Simulation summary

α-quartz SiO2(0001) with a geminal silanol density of 9.7 nm⁻², band of the O-H stretch of hydrogen-bonded OH bonded to Si (the higher in wavenumber of 2 such; 2 modes per cell) at the reacting site before the step O-H* + HfCl4 → O-HfCl3* + HCl, 1.4 nm² surface cell by r2SCAN+rVV10 => avg. bond length (stretching bonds) 0.975 Å, Cartesian interatomic force constant along the bond 44.0 eV/Å², H···O hydrogen-bond length 2.03 Å